Simulation summary

[r2SCAN] Mo2N (I41/amd), dilute F solute on N's site (remark: with a chemical potential of -1.09 eV for the replaced atom): solution energy E_sol (elemental solute reference) = -0.34 eV
[r2SCAN] chromium heminitride (Cr2N) (No. 162), dilute Si impurity (remark: it replaces Cr; with a chemical potential of 0.0 eV for the replaced atom): solution energy E_sol (elemental solute reference) = 1.45 eV
[r2SCAN] YNi12B6 (No. 166), dilute oxygen substitutional on boron (O(B)) (remark: with a chemical potential of -0.95 eV for the replaced atom): solution energy E_sol (elemental solute reference) = -1.33 eV
[r2SCAN] δ-tungsten mononitride, dilute Si impurity (remark: it replaces W; with a chemical potential of 0.0 eV for the replaced atom): solution energy E_sol (elemental solute reference) = 0.97 eV
[r2SCAN] MoN (P63/mmc), dilute Co solute (remark: it replaces Mo; with a chemical potential of 0.0 eV for the replaced atom): solution energy E_sol (elemental solute reference) = 0.65 eV
[r2SCAN] YCuAl (No. 189), dilute Te impurity (remark: it replaces Cu; with a chemical potential of -0.52 eV for the replaced atom): solution energy E_sol (elemental solute reference) = -1.67 eV
[r2SCAN] FeB-type titanium monosilicide, dilute Pd impurity (remark: it replaces Ti; with a chemical potential of -1.54 eV for the replaced atom): solution energy E_sol (elemental solute reference) = 0.43 eV
[r2SCAN] SmRhSn (No. 189), dilute Al impurity (remark: it replaces Sn; with a chemical potential of -1.19 eV for the replaced atom): solution energy E_sol (elemental solute reference) = -0.90 eV
[r2SCAN] ThSi2-type YSi2 (I41/amd), dilute Al solute (remark: it replaces Si; with a chemical potential of 0.0 eV for the replaced atom): solution energy E_sol (elemental solute reference) = -0.18 eV
[r2SCAN] Ni3Sn4 (C2/m), dilute Ru solute (remark: it replaces Ni; with a chemical potential of -0.42 eV for the replaced atom): solution energy E_sol (elemental solute reference) = -0.09 eV
[r2SCAN] iron disilicide (FeSi2) (No. 123), dilute Hf impurity (remark: it replaces Si; with a chemical potential of -0.09 eV for the replaced atom): solution energy E_sol (elemental solute reference) = 0.85 eV
[r2SCAN] α-MoSi2 (I4/mmm), dilute Al solute (remark: it replaces Si; with a chemical potential of -0.55 eV for the replaced atom): solution energy E_sol (elemental solute reference) = -0.52 eV
[r2SCAN] MnP-type PdGe (Pnma), dilute B solute on Ge's site (remark: with a chemical potential of -0.11 eV for the replaced atom): solution energy E_sol (elemental solute reference) = 1.55 eV
[r²SCAN+rVV10] Eu3InO (No. 221), dilute Cu impurity (remark: it replaces In; with a chemical potential of -1.59 eV for the replaced atom): solution energy E_sol (elemental solute reference) = 0.15 eV
[r2SCAN] Zr5SiSb3 (P63/mcm), dilute P solute (remark: it replaces Si; with a chemical potential of -1.56 eV for the replaced atom): solution energy E_sol (elemental solute reference) = -2.58 eV
[r2SCAN] Y3Rh2Si3 (No. 63), dilute Sb impurity (remark: it replaces Si; with a chemical potential of -1.31 eV for the replaced atom): solution energy E_sol (elemental solute reference) = -1.72 eV
[r2SCAN] C54 TiSi2 (Fddd), dilute Pt solute (remark: it replaces Ti; with a chemical potential of -1.59 eV for the replaced atom): solution energy E_sol (elemental solute reference) = -0.37 eV
[r2SCAN] Ti3O (P-31c), dilute Al solute (remark: it replaces Ti; with a chemical potential of -0.14 eV for the replaced atom): solution energy E_sol (elemental solute reference) = 0.50 eV
[r2SCAN] antiperovskite manganese copper nitride (No. 221), dilute Ni impurity (remark: it replaces Cu; with a chemical potential of 0.0 eV for the replaced atom): solution energy E_sol (elemental solute reference) = -0.20 eV
[r2SCAN] MnCo2Ga4 (P4/mmm), dilute Si solute (remark: it replaces Ga; with a chemical potential of -0.15 eV for the replaced atom): solution energy E_sol (elemental solute reference) = -0.27 eV
[r2SCAN] BaTiCuAs2 (No. 119), dilute P impurity (remark: it replaces As; with a chemical potential of -0.74 eV for the replaced atom): solution energy E_sol (elemental solute reference) = -0.93 eV
[r²SCAN+rVV10] 2H graphite (carbon), dilute substitutional oxygen dopant (O(C)): solution energy E_sol (elemental solute reference) = 2.98 eV, E_sol at the solubility limit = 5.05 eV, volume difference relative to the pure host = -0.3 Å³ per solute atom, maximum binding energy between the solute and a neighbouring vacancy = 7.03 eV
[r2SCAN] NiCu3 (No. 221), dilute Sb impurity (remark: it replaces Cu; with a chemical potential of 0.0 eV for the replaced atom): solution energy E_sol (elemental solute reference) = -0.29 eV
[r²SCAN+rVV10] rhombohedral elemental antimony, dilute Ge impurity (remark: it replaces Sb): solution energy E_sol (elemental solute reference) = 0.26 eV, E_sol at the solubility limit = 0.26 eV, volume difference relative to the pure host = -11.6 Å³ per solute atom
[r2SCAN] A15 Mo3Al (Pm-3n), dilute Sc solute (remark: it replaces Mo; with a chemical potential of -0.2 eV for the replaced atom): solution energy E_sol (elemental solute reference) = 0.46 eV
[r2SCAN] beta-ZrSi (Cmcm), dilute Co solute (remark: it replaces Si; with a chemical potential of -1.24 eV for the replaced atom): solution energy E_sol (elemental solute reference) = 0.03 eV
[r2SCAN] Ti4Ni2O (No. 227), dilute Cu impurity (remark: it replaces Ni; with a chemical potential of -0.94 eV for the replaced atom): solution energy E_sol (elemental solute reference) = -0.37 eV
[r2SCAN] Mo2RuB2 (No. 58), dilute Si impurity (remark: it replaces B; with a chemical potential of -0.77 eV for the replaced atom): solution energy E_sol (elemental solute reference) = -0.05 eV
[r2SCAN] LiTbGe (No. 189), dilute In impurity (remark: it replaces Ge; with a chemical potential of -2.46 eV for the replaced atom): solution energy E_sol (elemental solute reference) = -1.31 eV
[r2SCAN] FePd2Se2 (Ibam), dilute Mn solute (remark: it replaces Pd; with a chemical potential of -0.15 eV for the replaced atom): solution energy E_sol (elemental solute reference) = -0.81 eV
[r2SCAN] NiPdSi2 (P21/m), dilute B solute on Si's site (remark: with a chemical potential of -0.09 eV for the replaced atom): solution energy E_sol (elemental solute reference) = 1.38 eV
[r2SCAN] lautite (CuAsS), dilute Sn impurity (remark: it replaces As; with a chemical potential of -0.06 eV for the replaced atom): solution energy E_sol (elemental solute reference) = -0.15 eV